Simulation summary

DFT-r2SCAN predicts that Au2B [Pnnm] has a theoretical density of 14.44 g/cm3, an avg. NN distance r_NN of 2.163 Å, a unit-cell parameter a of 5.033 Å, a unit-cell parameter b of 5.034 Å, a lattice parameter c of 3.673 Å and a ⟨d⟩ from the Au site to its 3 NNs of 2.259 Å.

DFT-PBEsol predicts that Cu₂CdGeTeSSe₂ [#8] has a G_Hill of 24.44 GPa, a Young's modulus (Voigt–Reuss–Hill average) of 65.17 GPa, a Γ-point frequency of the computational cell's topmost phonon branch of 329.7 cm^-1, an energy relative to the composition-weighted average of Cu₂CdGeS₂Se₂ and Cu₂CdGeTe₂Se₂ in their Fmm2 forms of -0.457 meV atom⁻¹, a ν_H of 0.334 and an isotropic aggregate V_P of 4.145 km/s.

DFT-PBEsol predicts that GaIn₂P₃ [#44] has a theoretical density of 4.619 g/cm3, an avg. NN distance r_NN of 2.420 Å, a unit-cell parameter a of 4.043 Å, a unit-cell parameter b of 12.15 Å, a lattice parameter c of 5.743 Å and a ⟨d⟩ from the In site to its 4 NNs of 2.536 Å.

DFT-PBEsol predicts that Hg₄Zn₂S₃Se₃ [#156] (-0.75% biaxial strain in the (0001) plane) has a volume per atom of 24.6 Å³/atom.

GFN1-xTB (tight binding) predicts that Si₅CGe₄ [#160] (-1% uniaxial strain along [0001]) has a volume per atom of 20.5 Å³/atom.

PBEsol0 predicts that K2NiF4-type Ba₂SnO₄ (+4.5% shear strain between [001] and [100]) has a lowest zone-center optical phonon frequency (negative if imaginary) of 91.68 cm^-1.

SevenNet-0 (machine-learned potential) predicts that Ba3Hf2TiO9 [P-3m1] has an elastic stiffness c44 of 95.65 GPa, a ν_H of 0.250, an isotropic aggregate V_P of 6.205 km/s, a polycrystalline transverse sound velocity of 3.581 km/s and a Debye temperature derived from elastic moduli of 488.3 K.

N12 predicts that V2In [I4/mmm] has a volume per atom of 15.7 Å³/atom.

AM05 gives WAl [Fd-3m] a calculated band gap of 0.00 eV.

r2SCAN+D3(BJ) gives CsRbTe₂ [#26] a calculated band gap of 1.27 eV.

GFN1-xTB (tight binding) predicts that In₂Al₂NP₃ [#38] has a lowest zone-center optical phonon frequency (negative if imaginary) of 35.75 cm^-1.

DFT (LDA) predicts that Cd₅PbSe₄Te₂ [#156] has a calculated lowest direct bandgap of 0.281 eV.